Simulation summary

1. gas-phase dissociative ionization e⁻ + Ca(allyl)2 → Ca(allyl) + allyl⁺ + 2 e⁻: PBE0-D3(BJ)//ωB97X-D3(BJ) (remark: not checked against measurements) thermochemical reaction threshold ΔE(0 K) 10.62 eV
2. the gas-phase dissociative ionization e⁻ + TaF4(SMe) → TaF4 + SMe⁺ + 2 e⁻: ωB97M-V//ωB97X-D3(BJ) (remark: not checked against measurements) thermochemical reaction threshold ΔE(0 K) 12.41 eV